{"compound": "Si", "space_group": "Fd-3m, #227", "system": "substitutional Rh on the Si site at a perfect 60° dislocation, Burgers vector 1/2⟨110⟩, line along ⟨110⟩, glide plane (111), core structure: glide set, with a 5/7 ring and its core atoms paired along the line, one defect per 15.4 Å of line", "method": "r2SCAN meta-GGA", "distance from Rh to its nearest atom (at the core, charge -1) [Å]": 2.27, "Löwdin charge of Rh (at the core, charge -1) [e]": 0.13, "distance of its best site from the core's centre (charge -1) [Å]": 2.5, "excess Voronoi volume of its best site in the clean core (charge -1) [%]": -0.3}
{"compound": "Ta", "space_group": "Im-3m", "system": "Rh on Ta's site at the ⟨100⟩ edge dislocation, Burgers vector ⟨100⟩, line along ⟨011⟩, glide plane (011), one defect per 9.3 Å of line", "method": "DFT (PBEsol)", "distance from Rh to its nearest atom (at the core) [Å]": 2.59, "Löwdin charge of Rh (at the core) [e]": 0.24, "distance of its best site from the core's centre [Å]": 1.3, "excess Voronoi volume of its best site in the clean core [%]": -9.6}
{"compound": "an extra Rh atom in amorphous Na2Si2O5", "system": "charge 0, mean over cells' lowest sites", "method": "r2SCAN meta-GGA", "remark": "this method missed its lab check; a learned potential made the glass", "distance from Rh to its nearest atom [Å]": 2.08}